DFT results

When Hf₂ZrZn₆ (space group No. 191) is calculated with r2SCAN, the interband ε2 (3 eV) is 10 and the interband ε2 (5 eV) is 13. We ran r2SCAN on Y₂Zn₂Sn (space group No. 127) and found that its interband ε2 (3 eV) is 12 and its interband ε2 (5 eV) is 6.9.